compound  symmetry  theory  remark  energy of mixing ΔE$_{mix}$ (reference states: LuAlO$_{3}$ and LuGaO$_{3}$, both in space group R3c) [meV/atom]
Lu$_{2}$AlGaO$_{6}$  R3, No. 146  PBE0  doubtful: it includes the strain energy of another functional's geometry  8.615